When the (100) surface of BaRhPtIn2 (P4/nmm) (7.0 Å film) is calculated with HISS+SOC (remark: doubtful: it includes the strain energy of another functional's geometry), the surface energy is 0.9 J/m².
We ran r²SCAN on the (110) face of Sc3CuO (Cmcm) (12.5 Å thin film) and found that its surface energy is 1.5 J/m².
We ran HSE06 on the (110) face of Mg2ScPd (F-43m) (9.4 Å thin film) (remark: doubtful: it includes the strain energy of another functional's geometry) and found that its surface energy is 0.9 J/m².
When the (110) face of In2Se (C2/m) (7.8 Å thin film) is calculated with PET-OMAD-S (machine-learned potential), the surface energy is 0.3 J/m².
We ran HSE06 on the (010) face of CaMgF4 (C2/c) (10.8 Å thin film) and found that its surface energy is 0.5 J/m².
We ran HSE06 on the (100) face of C49 ZrSi2 (3.7 Å thin film) (remark: doubtful: it includes the strain energy of another functional's geometry) and found that its surface energy is 2.1 J/m².
When the (110) face of Y2RuNi (Fm-3m) (9.5 Å thin film) is calculated with HSE06 (remark: doubtful: it includes the strain energy of another functional's geometry), the surface energy is 1.4 J/m².
When the (0001) face of Au3Cu3Ga (P63/m) (11.2 Å thin film) is calculated with vdW-DF3-opt1 (remark: doubtful: it includes the strain energy of another functional's geometry), the surface energy is 1.2 J/m².
When the (010) face of Y4AlSe2 (Cmcm) (13.2 Å thin film) is calculated with HSE06 (remark: doubtful: it includes the strain energy of another functional's geometry), the surface energy is 1.0 J/m².
We ran r²SCAN on the (110) surface of BaZn2 (Imma) (10.5 Å film) (remark: doubtful: it includes the strain energy of another functional's geometry) and found that its surface energy is 0.6 J/m².
When the (100) face of Sc4RuCo (I422) (6.3 Å thin film) is calculated with MACE-MPA-0 (machine-learned potential), the surface energy is 1.0 J/m².
When the (11-20) face of UCuGe (P-6m2) (4.1 Å thin film) is calculated with PBEsol, the surface energy is 1.7 J/m².
When the (11-20) face of V2CSn MAX phase (6.2 Å thin film) is calculated with HISS (remark: doubtful: it includes the strain energy of another functional's geometry), the surface energy is 2.1 J/m².
When the (100) face of YScAg4 (Cmmm) (5.1 Å thin film) is calculated with r2SCAN+rVV10, the surface energy is 1.3 J/m².
When the (10-11) surface of ThCd2 (P6/mmm) (10.6 Å film) is calculated with PBEsol, the surface energy is 1.1 J/m².
We ran LDA on the (010) face of MoCS (Cmc21) (5.0 Å thin film) (remark: doubtful: it includes the strain energy of another functional's geometry) and found that its surface energy is 0.1 J/m².
When the (110) face of MnP-type ZrTe (Pnma) (6.7 Å thin film) is calculated with r2SCAN+D3(BJ)-ATM+SOC (remark: doubtful: it includes the strain energy of another functional's geometry), the surface energy is 1.2 J/m².
We ran HSE06 on the (001) face of TlCdBr3 (Pnma) (22.8 Å thin film) and found that its surface energy is 0.1 J/m².
When the (100) face of YRuSi (P4/nmm) (10.4 Å thin film) is calculated with PBEsol, the surface energy is 1.9 J/m².
When the (11-20) face of Pt3Ni (R-3m) (4.1 Å thin film) is calculated with r²SCAN, the surface energy is 2.2 J/m².
When the (110) face of Rb2PtH6 (Fm-3m) (8.9 Å thin film) is calculated with r²SCAN, the surface energy is 0.2 J/m².
We ran HSE03 on the (110) face of cubic CaZrF6 (Fm-3m) (12.0 Å thin film) (remark: doubtful: it includes the strain energy of another functional's geometry) and found that its surface energy is 0.5 J/m².
We ran SevenNet-0 (machine-learned potential) on the (11-20) face of KIrF6 (R-3m) (11.4 Å thin film) and found that its surface energy is 0.1 J/m².
We ran r2SCAN+SOC on the (010) surface of Ca2GaAl2 (C2/m) (4.5 Å film) (remark: doubtful: it includes the strain energy of another functional's geometry) and found that its surface energy is 0.9 J/m².
When the (010) face of BaAsF (C2/m) (6.7 Å thin film) is calculated with PBEsol, the surface energy is 0.3 J/m².
When the (010) face of Sc2V2O7 (C2/m) (13.3 Å thin film) is calculated with r2SCAN+D3(BJ), the surface energy is 1.6 J/m².
We ran PET-MAD-S 1.6 (machine-learned potential) on the (001) surface of Ta4In (I4/m) (3.5 Å film) and found that its surface energy is 2.4 J/m².
We ran PBEsol on the (010) surface of BeGeN2 (Pna21) (11.8 Å film) and found that its surface energy is 2.1 J/m².
We ran r²SCAN on the (100) face of Ca2Ni2Ga3 (C2/m) (4.5 Å thin film) and found that its surface energy is 1.0 J/m².
When the (11-20) surface of Sc2In2S (R-3m) (7.0 Å film) is calculated with LDA (remark: doubtful: it includes the strain energy of another functional's geometry), the surface energy is 1.0 J/m².
We ran LDA on the (110) face of pyrite-type SiN2 (4.7 Å thin film) (remark: doubtful: it includes the strain energy of another functional's geometry) and found that its surface energy is 5.0 J/m².
We ran PBEsol on the (100) face of NbMo4 (I4/m) (7.1 Å thin film) and found that its surface energy is 3.4 J/m².